Calculated properties

LAK on r2SCAN geometries run on amorphous InGaZnO4 of low density (5.53 g/cm³), In atom (bonded to 6 O at 2.14 to 2.32 Å), defect-free, quenched sample 7 (remark: such values missed their lab check, which had only other elements; a learned potential made the glass; the sign means little, as η is near 1) finished: indium-115 quadrupolar coupling C_Q = 147 MHz
LAK on r2SCAN geometries run on In2O3 in the amorphous phase, In atom (bonded to 6 O; 3.90 Å from the defect) at interstitial H (charge -1; as H on metal; nearest metals In at 1.9 Å, In at 1.9 Å, In at 2.6 Å, In at 2.6 Å and In at 3.8 Å) (remark: such values missed their lab check, which had only other elements; a learned potential made the glass; usually not the lowest form at this charge) finished: indium-115 quadrupolar coupling C_Q = 192 MHz
LAK on r2SCAN geometries run on amorphous indium-gallium oxide (3:1 In:Ga), In atom (bonded to 6 O; 3.21 Å from the defect) at an O vacancy (charge 0; the missing O was bonded to 1 In and 2 Ga; nearest metals Ga at 1.6 Å, Ga at 1.9 Å, In at 2.0 Å, Ga at 3.2 Å and In at 3.2 Å) (remark: such values missed their lab check, which had only other elements; a learned potential made the glass) finished: indium-115 quadrupolar coupling C_Q = -264 MHz
HSE06 on r2SCAN geometries run on amorphous phase of In-Ga-Zn-O with 5:1:3 cation stoichiometry, In atom (bonded to 5 O; to 4 O without the defect; 2.55 Å from the defect) at interstitial H (charge -1; as a hydroxyl; nearest metals Zn at 2.4 Å, In at 2.6 Å, Zn at 2.6 Å, In at 2.7 Å and Zn at 2.9 Å) (remark: such values missed their lab check, which had only other elements; a learned potential made the glass; it may ionize in a larger cell; metals trap two of the electrons, and in HSE06 such forms are almost never as stable as charge +1; includes a lasting rearrangement of the glass) finished: indium-115 quadrupolar coupling C_Q = 288 MHz
LAK on r2SCAN geometries run on amorphous phase of In-Ga-Zn-O with 3:1:1 cation stoichiometry, In atom (bonded to 6 O; 3.14 Å from the defect) at interstitial H (charge -1; as H on metal; nearest metals In at 1.8 Å, Ga at 1.8 Å, In at 3.1 Å, Ga at 3.1 Å and In at 3.4 Å) (remark: such values missed their lab check, which had only other elements; a learned potential made the glass; usually not the lowest form at this charge) finished: indium-115 quadrupolar coupling C_Q = -315 MHz
DFT (r2SCAN) run on amorphous phase of In-Ga-Zn-O with 3:1:2 cation stoichiometry, In atom (bonded to 6 O; to 5 O without the defect; 3.96 Å from the defect) at an O vacancy (charge 0; the missing O was bonded to 1 In, 1 Ga and 2 Zn; nearest metals In at 1.4 Å, Zn at 1.8 Å, Zn at 2.6 Å, Ga at 3.0 Å and Ga at 3.6 Å) (remark: such values missed their lab check, which had only other elements; a learned potential made the glass) finished: indium-115 quadrupolar coupling C_Q = 139 MHz, EFG asymmetry parameter η = 0.51
LAK on r2SCAN geometries run on amorphous phase of In-Ga-Zn-O with 1:1:2 cation stoichiometry, In atom (bonded to 5 O and 1 H; to 6 O without the defect; 2.28 Å from the defect) at an O vacancy holding one H (charge +1; as H on metal; the missing O was bonded to 1 In, 1 Ga and 2 Zn; nearest metals Zn at 1.9 Å, Zn at 1.9 Å, In at 2.3 Å, Ga at 2.9 Å and Ga at 3.6 Å) (remark: such values missed their lab check, which had only other elements; a learned potential made the glass) finished: indium-115 quadrupolar coupling C_Q = -382 MHz
HSE06 on r2SCAN geometries run on amorphous phase of In-Ga-Zn-O with 2:1:1 cation stoichiometry, In atom (bonded to 5 O; 2.64 Å from the defect) at an O vacancy holding one H (charge -1; as H on metal; the missing O was bonded to 1 In, 1 Ga and 1 Zn; nearest metals In at 2.2 Å, In at 2.6 Å, Ga at 3.3 Å, Zn at 3.6 Å and Ga at 3.8 Å) (remark: such values missed their lab check, which had only other elements; a learned potential made the glass; it may ionize in a larger cell; metals trap two of the electrons, and in HSE06 such forms are almost never as stable as charge +1; includes a lasting rearrangement of the glass) finished: indium-115 quadrupolar coupling C_Q = -261 MHz
LAK on r2SCAN geometries run on amorphous phase of In-Ga-Zn-O with 4:1:1 cation stoichiometry, In atom (bonded to 5 O; 3.55 Å from the defect) at an O vacancy holding two H (charge +2; as one H on metal and a hydroxyl; the missing O was bonded to 2 In, 1 Ga and 1 Zn; nearest metals In at 1.6 Å, Ga at 2.4 Å, In at 2.5 Å, Zn at 2.8 Å and In at 3.7 Å) (remark: such values missed their lab check, which had only other elements; a learned potential made the glass) finished: indium-115 quadrupolar coupling C_Q = 143 MHz
DFT (r2SCAN) run on amorphous phase of In-Ga-Zn-O with 10:1:1 cation stoichiometry, In atom (bonded to 5 O; 3.70 Å from the defect) at interstitial H (charge -1; as a hydroxyl; nearest metals Ga at 2.4 Å, In at 2.8 Å, In at 3.0 Å, In at 3.1 Å and In at 3.1 Å) (remark: such values missed their lab check, which had only other elements; a learned potential made the glass; metals trap two of the electrons, and in HSE06 such forms are almost never as stable as charge +1; includes a lasting rearrangement of the glass) finished: indium-115 quadrupolar coupling C_Q = -160 MHz, EFG asymmetry parameter η = 0.17
HSE06 on r2SCAN geometries run on amorphous In-Ga-Zn oxide (In:Ga:Zn = 2:1:2), In atom (bonded to 5 O; to 6 O without the defect; 2.37 Å from the defect) at an O vacancy (charge +2; the missing O was bonded to 2 In, 1 Ga and 1 Zn; nearest metals Zn at 2.0 Å, Ga at 2.4 Å, In at 2.4 Å, In at 2.4 Å and Zn at 3.2 Å) (remark: such values missed their lab check, which had only other elements; a learned potential made the glass; includes a lasting rearrangement of the glass) finished: indium-115 quadrupolar coupling C_Q = -287 MHz
HSE06 on r2SCAN geometries run on amorphous In-Zn oxide (In:Zn = 1:5), In atom (bonded to 5 O; 3.57 Å from the defect) at an O vacancy holding one H (charge -1; as H on metal; the missing O was bonded to 3 In; nearest metals In at 2.1 Å, In at 2.1 Å, In at 2.3 Å, In at 3.5 Å and Zn at 3.5 Å) (remark: such values missed their lab check, which had only other elements; a learned potential made the glass; it may ionize in a larger cell; metals trap two of the electrons, and in HSE06 such forms are almost never as stable as charge +1) finished: indium-115 quadrupolar coupling C_Q = -179 MHz
DFT (r2SCAN) run on amorphous indium-gallium oxide (2:1 In:Ga), In atom (bonded to 4 O at 2.04 to 2.16 Å), quenched structure 2, no defects (remark: such values missed their lab check, which had only other elements; a learned potential made the glass) finished: indium-115 quadrupolar coupling C_Q = 268 MHz, EFG asymmetry parameter η = 0.41
LAK on r2SCAN geometries run on amorphous indium-zinc oxide (1:1 In:Zn), In atom (neighbours O at 2.11, 2.16, 2.20, 2.27 and 2.36 Å; H at 1.96 Å; nearest metal Zn at 3.38 Å; 1.96 Å from the defect) at an O vacancy holding two H (charge +2; as one H on metal and a hydroxyl; the missing O was bonded to 4 In; nearest metals In at 2.0 Å, In at 2.1 Å, In at 2.4 Å, In at 2.6 Å and In at 3.5 Å) (remark: such values missed their lab check, which had only other elements; a learned potential made the glass) finished: indium-115 quadrupolar coupling C_Q = 192 MHz, EFG asymmetry parameter η = 0.68
DFT (r2SCAN) run on amorphous phase of In-Ga-Zn-O with 2:2:1 cation stoichiometry, In atom (bonded to 5 O; 2.68 Å from the defect) at interstitial H (charge -1; as a hydroxyl; nearest metals Ga at 2.5 Å, In at 2.7 Å, Ga at 3.2 Å, In at 3.2 Å and Ga at 3.5 Å) (remark: such values missed their lab check, which had only other elements; a learned potential made the glass; it may ionize in a larger cell; metals trap two of the electrons, and in HSE06 such forms are almost never as stable as charge +1; includes a lasting rearrangement of the glass) finished: indium-115 quadrupolar coupling C_Q = 360 MHz, EFG asymmetry parameter η = 0.58
HSE06 on r2SCAN geometries run on amorphous indium-gallium oxide (1:1 In:Ga), In atom (bonded to 5 O; 2.92 Å from the defect) at interstitial H (charge -1; as H on metal; nearest metals In at 1.9 Å, In at 2.0 Å, Ga at 2.6 Å, In at 2.9 Å and Ga at 3.4 Å) (remark: such values missed their lab check, which had only other elements; a learned potential made the glass; usually not the lowest form at this charge; includes a lasting rearrangement of the glass) finished: indium-115 quadrupolar coupling C_Q = 357 MHz
HSE06 on r2SCAN geometries run on amorphous phase of In-Ga-Zn-O with 4:2:3 cation stoichiometry, In atom (bonded to 6 O at 2.09 to 2.29 Å), quenched structure 5, no defects (remark: such values missed their lab check, which had only other elements; a learned potential made the glass; the sign means little, as η is near 1) finished: indium-115 quadrupolar coupling C_Q = 204 MHz
LAK on r2SCAN geometries run on amorphous In-Ga-Zn oxide (In:Ga:Zn = 2:1:3), In atom (bonded to 5 O; 3.56 Å from the defect) at an O vacancy holding two H (charge +2; as one H on metal and a hydroxyl; the missing O was bonded to 1 In and 3 Zn; nearest metals Zn at 1.7 Å, Zn at 2.2 Å, Zn at 2.2 Å, In at 2.5 Å and Zn at 3.0 Å) (remark: such values missed their lab check, which had only other elements; a learned potential made the glass) finished: indium-115 quadrupolar coupling C_Q = 177 MHz
DFT (r2SCAN) run on amorphous In-Ga-Zn oxide (In:Ga:Zn = 2:3:1), In atom (bonded to 6 O; 3.59 Å from the defect) at an O vacancy holding two H (charge +2; as one H on metal and a hydroxyl; the missing O was bonded to 1 In and 2 Ga; nearest metals Ga at 2.0 Å, In at 2.0 Å, Ga at 2.5 Å, Zn at 3.5 Å and Ga at 3.5 Å) (remark: such values missed their lab check, which had only other elements; a learned potential made the glass; the sign means little, as η is near 1) finished: indium-115 quadrupolar coupling C_Q = -106 MHz, EFG asymmetry parameter η = 0.96